First-principles data

Crystal; Space group; Method; Energy separation between the two highest valence bands [eV]
Ac2NI2Cl; Ibam, No. 72; r²SCAN+rVV10; 0.00
Na2SiO3; Cmc21; r2SCAN; 0.00
tetragonal TlInSe2; I4/mcm; r²SCAN+rVV10; 0.93
aluminium thiophosphate; P-42c, No. 112; r²SCAN+rVV10; 0.61
YTmRb2Se4; P2/m, No. 10; r²SCAN+rVV10; 0.00
C11H9Cl2N3O; P-1, No. 2; r²SCAN+rVV10; 0.00
CaLaAgS3; Cmcm; r2SCAN; 0.04
C14H11ClN2O4S; P21, No. 4; r²SCAN+rVV10; 0.00
CrAg3O4F; P-43m, No. 215; r2SCAN; 0.30
MgAg2GeTe4; I-42m, No. 121; r²SCAN+rVV10; 0.00
lutetium orthoaluminate; R-3c, No. 167; r2SCAN; 0.30
Bi3NaO4At2; Amm2, No. 38; r2SCAN; 0.07
BeMgNaF5; C2/c, No. 15; r2SCAN; 0.00
K5OBrCl2; Immm, No. 71; r²SCAN+rVV10; 0.50
strontium tantalum oxynitride; Ima2, No. 46; r2SCAN; 0.79
Cu2PbCs2Cl6; C2/m, No. 12; r²SCAN+rVV10; 0.01